[HSE06] Pt8Ag in #139: density of states within about 0.4 eV of the Fermi energy = 0.859 states/eV per atom
[MACE-MPA-0 (machine-learned potential)] Rb2CaThTe4 in P2/m: lowest zone-center optical phonon frequency (negative if imaginary) = 43.60 cm^-1
[PBEsol] Nb3Mo5 in #69: B0 = 246 GPa
[rVV10] Pt2Te3S in #164: elastic modulus C44 = 22.88 GPa, frequency of the highest optical mode at Γ in the computed cell = 259.5 cm^-1, polycrystalline Poisson's ratio ν (Hill average) = 0.276